Crystal & Space group & System & Theory & Remark & Result \\
\hline
SrYAl4 & F-43m & -0.5% biaxial strain in the (110) plane & HSE06 & - & average volume per atom 21.6 Å³ per atom \\
SnCuNb2 & P4/mmm & - & SevenNet-l3i5 (machine-learned potential) & - & lowest zone-centre optic mode frequency (negative when imaginary) 124.3 cm-1 \\
ordered SrS0.5Se0.5 & R3m & - & r2SCAN & - & lowest zone-centre optic mode frequency (negative when imaginary) 93.54 cm-1; orientation-averaged phonon thermal conductivity at 300 K 4.731 W/(m K); κ_ph(300 K) perpendicular to the c axis 5.020 W/(m K); phonon thermal conductivity along the c-axis at 300 K 4.155 W/(m K); directionally averaged lattice thermal conductivity at 300 K without isotope scattering 4.814 W/(m K) \\
CdAg2GeS2Te2 & Fmm2 & - & PET-OMat-S (machine-learned potential) & - & G_VRH 12.96 GPa; Young's modulus (Voigt–Reuss–Hill average) 35.36 GPa; ν_H 0.364; polycrystalline longitudinal elastic wave velocity v_l 3.383 km/s; transverse wave speed c_T in a polycrystalline solid 1.562 km/s; Debye temperature derived from elastic moduli 172.2 K \\
Zn2MgC3N6 & C2/m & - & r2SCAN & - & crystallographic density D_x 3.565 g/cm³; average nearest-neighbor distance 1.463 Å; lattice parameter a 5.621 Å; unit cell dimension b 9.734 Å; unit cell dimension c 5.045 Å; lattice angle β of the conventional cell 111.8 degrees \\
AlPt3 & Pm-3m & - & r2SCAN-L & - & mean density of states in a window of roughly ±0.2 eV centred on E_F 0.723 states/eV per atom; mean magnitude of the group velocity on the Fermi surface 3.823 10⁵ m/s \\
PdZrGeSi & Pmn21 & at the lattice parameters of ZrNiGeSi & r2SCAN+SOC & - & mean density of states in a window of roughly ±0.2 eV centred on E_F 0.242 states/eV per atom \\
WRhCu4 & F-43m & - & SCAN & - & mean density of states in a window of roughly ±0.2 eV centred on E_F 0.582 states/eV per atom \\
In7P2As5 & R3m & - & r2SCAN+D3(BJ)-ATM & - & average volume per atom 27.4 Å³ per atom \\
MgHfGa6 & P4/mmm & - & MACE-MPA-0 (machine-learned potential) & - & average volume per atom 17.6 Å³ per atom \\
Ba2TaO4 & I4/mmm & at 4 GPa & HSE06 & - & average volume per atom 15.5 Å³ per atom \\
Li4Ag4SeS3 & Cm & - & PBEsol & - & polycrystalline longitudinal elastic wave velocity v_l 3.939 km/s; transverse wave speed c_T in a polycrystalline solid 1.984 km/s; Debye temperature derived from elastic moduli 254.1 K \\
ordered Nb0.25Ta0.75 & P42/mmc & - & HSEsol+SOC & - & average volume per atom 18.1 Å³ per atom \\
BaSiP2O8 & C2/m & - & PBEsol & without LO-TO splitting & maximum zone-center phonon frequency (no LO-TO splitting) 1187 cm-1 \\
Li2ZnSiTe4 & I-42m & - & PBEsol & - & bulk modulus K 32 GPa \\
CoTa2 & I4/mcm & biaxial ε_∥ = -1%, (001) plane & PBEsol & without LO-TO splitting & maximum zone-center phonon frequency (no LO-TO splitting) 330 cm-1 \\
Sc2Au2SeS3 & Cm & - & PBEsol & - & average volume per atom 23.6 Å³ per atom \\
double perovskite CaHe2ZrF6 & - & - & PET-MAD-S 1.6 (machine-learned potential) & without LO-TO splitting & maximum zone-center phonon frequency (no LO-TO splitting) 575 cm-1 \\
SrAgTeCl & P4/nmm & - & r2SCAN & - & average volume per atom 27.0 Å³ per atom \\
AlB3SbAs3 & Pm & - & PBEsol & - & hole effective mass (harmonic mean over directions) 0.279 m₀; G_VRH 79.86 GPa; Young's modulus (Voigt–Reuss–Hill average) 191.6 GPa; ν_H 0.199; H_V (empirical estimate) 12.06 GPa \\
SnCdPb2Te4 & R3m & - & OFR2 & - & average volume per atom 31.3 Å³ per atom \\
PbSnAs2 & I-42d & - & LDA & - & E_form 0.14 eV atom⁻¹ \\
SrAg2Te2 & I4/mmm & - & PET-OMAD-S+D3(BJ) (machine-learned potential) & - & lowest zone-centre optic mode frequency (negative when imaginary) 74.87 cm-1 \\
Ga2Se5 & I4/m & - & PBEsol & - & Debye temperature derived from elastic moduli 239.8 K \\
AgAlO2 & P63/mmc & -0.75% biaxial strain in the (11-20) plane & r2SCAN & - & lowest zone-centre optic mode frequency (negative when imaginary) 42.20 cm-1; mean high-frequency relative permittivity 5.300; n_avg (long-wavelength limit, mean over directions) 2.302 \\
InNa3I2Cl4 & P-1 & biaxial ε_∥ = +1%, (001) plane & HSE06 & - & computed energy gap 3.10 eV \\
ZrTa5Pt2 & P-4m2 & - & LDA & - & computed energy gap 0.00 eV \\
Pb2BeSSe2 & P-3m1 & - & PET-OMAD-S (machine-learned potential) & - & average volume per atom 22.3 Å³ per atom \\
Tl2ICl & Amm2 & -0.5% biaxial strain in the (001) plane & rVV10 & - & lattice parameter a 5.015 Å; unit cell dimension b 4.517 Å; unit cell dimension c 12.55 Å; crystallographic density D_x 6.674 g/cm³; average nearest-neighbor distance 3.165 Å; minimum first-shell distance around Tl 3.026 Å \\
ordered Cs1.5Rb0.5Te & P-4m2 & (001) plane strained biaxially by +1.5%, remaining dimensions unchanged & vdW-DF3-opt1 & - & strain energy 2.081 meV per atom; average in-plane stress (tensile positive) 0.398 GPa \\
TiTa2Mo6 & P-31m & - & PBEsol & - & bulk modulus K 244 GPa \\
GaNbO4 (gallium niobate) & I-4m2 & - & PBEsol & - & static ε_r 27.9 \\